formula & space group & system & method & optical permittivity ε$_{opt}$ \\
\hline
NdAlO3 & R-3c & on the r2SCAN+rVV10 structure & DFT (r2SCAN) & 4.25 \\